{"formula": "Al2PSb (110) surface", "sg": "I-42d, #122", "case": "10.3 Å film", "xc": "DFT (PBEsol)", "E_vac − E_CBM [eV]": 4.65}
{"formula": "ZrMoSe4", "sg": "Cm, #8", "case": "isolated sheet, 1 layer", "xc": "HSE03", "E_vac − E_CBM [eV]": 5.53}
{"formula": "Ga2Al3As2Sb3 (11-20) surface", "sg": "R3m, #160", "case": "6.3 Å film", "xc": "HSE12s", "E_vac − E_CBM [eV]": 4.75}
{"formula": "Hf3TiS4Se4", "case": "isolated sheet", "xc": "HSE06 hybrid DFT", "E_vac − E_CBM [eV]": 5.17}
{"formula": "LaBiO2Se (010) surface", "sg": "P2_1/m, #11", "case": "8.1 Å film", "xc": "DFT (PBEsol)", "E_vac − E_CBM [eV]": 2.11}
{"formula": "WMoO6", "sg": "Pm", "case": "sheet, 2 layers", "xc": "rev-vdW-DF2", "remark": "doubtful", "E_vac − E_CBM [eV]": 8.36}
{"formula": "InGa4P2As3 (100) surface", "sg": "I-4m2, #119", "case": "6.0 Å film", "xc": "DFT (PBEsol)", "E_vac − E_CBM [eV]": 4.90}
{"formula": "KBr2", "sg": "C2/m", "case": "(010) surface, 7.4 Å film", "xc": "vdW-DF-cx", "E_vac − E_CBM [eV]": 3.62}
{"formula": "orthorhombic LuFeO3 (100) surface", "case": "11.0 Å film", "xc": "r2SCAN meta-GGA", "E_vac − E_CBM [eV]": 4.46}
{"formula": "SiSn (110) surface", "sg": "I2_13, #199", "case": "10.1 Å film, hydrogen-capped", "xc": "DFT (PBEsol)", "E_vac − E_CBM [eV]": 4.27}
{"formula": "HfTeH2 (11-20) surface", "sg": "R3m, #160", "case": "10.6 Å film", "xc": "WC", "E_vac − E_CBM [eV]": 3.80}
{"formula": "CaZnSbH", "sg": "R-3m", "case": "(11-20) surface, 4.3 Å film", "xc": "HISS+SOC", "E_vac − E_CBM [eV]": 2.74}
{"formula": "Mg2C3 (100) surface", "sg": "C2/m, #12", "case": "18.6 Å film", "xc": "N12-SX", "E_vac − E_CBM [eV]": 2.58}
{"formula": "α-PbO2-type SnO2 (110) surface", "sg": "Pbcn, #60", "case": "7.3 Å film", "xc": "r2SCAN meta-GGA", "E_vac − E_CBM [eV]": 5.59, "expt.": "SnO2 (P42/mnm): electron affinity 4.9 eV"}
{"formula": "KZrSe2F (010) surface", "sg": "P2_1/m, #11", "case": "7.7 Å film", "xc": "DFT (PBEsol)", "E_vac − E_CBM [eV]": 3.41}
{"formula": "ZrTiO4", "sg": "P-421m", "case": "(100) surface, 9.4 Å film", "xc": "HSE06 hybrid DFT", "E_vac − E_CBM [eV]": 3.94}
{"formula": "CoPS", "sg": "Pmn21", "case": "(100) surface, 13.4 Å film", "xc": "HSE06 hybrid DFT", "E_vac − E_CBM [eV]": 4.71}
{"formula": "In2Ga2STe5 (010) surface", "sg": "Cm, #8", "case": "8.3 Å film", "xc": "HSE06 hybrid DFT", "E_vac − E_CBM [eV]": 3.79}
{"formula": "In2Al2AsSb3", "sg": "P1", "case": "(010) surface, 11.0 Å film", "xc": "HSE12s", "E_vac − E_CBM [eV]": 4.07}
{"formula": "scheelite-type CaMoO4 (101) surface", "sg": "I4_1/a, #88", "case": "9.5 Å film", "xc": "AM05", "E_vac − E_CBM [eV]": 2.04}
{"formula": "NaGaO2", "case": "film with its surfaces parallel to the (010) planes, about 7 Å thick, with Ag for the outermost Na", "xc": "WC", "E_vac − E_CBM [eV]": 4.88}
{"formula": "Ge6SnTe8", "sg": "R-3", "case": "sheet, 1 layer", "xc": "DFT-LDA", "E_vac − E_CBM [eV]": 5.17}
{"formula": "TiMnO4 (001) surface", "sg": "P2/c, #13", "case": "9.7 Å film", "xc": "r²SCAN+rVV10", "remark": "not the ground state", "E_vac − E_CBM [eV]": 5.87}
{"formula": "NaBi3O4Br2 (110) surface", "sg": "Amm2, #38", "case": "3.9 Å film", "xc": "N12", "E_vac − E_CBM [eV]": 2.78}